First-principles data

## monoclinic ZrO₂, F_O center, charge 0, spin 1/2, on the O site with 3 Zr at a mean 2.09 Å, about C1 symmetry, nucleus: Zr with 7 O at 2.03 to 2.29 Å, 3.95 Å from the atom with the most spin
PBEsol on HSE06 geometries results
remark: hardly checked against measurements for such a metal; the orbital term is left out, and may be large; the isotropic part lacks core polarization
b(⁹¹Zr) (axial hf coupling, A∥ = a + 2b): 1.25 MHz